DFT results

With DFT-r2SCAN, we obtain for a Mo-for-Ag substitution in chalcopyrite silver aluminum telluride (site fraction 1/8) a lattice parameter along the a axis of 6.391 Å, a c-axis lattice parameter of 12.10 Å, an average nearest-neighbor distance at the 4-coordinate dopant site of 2.838 Å and a change in cell volume per atom of 0.458 %.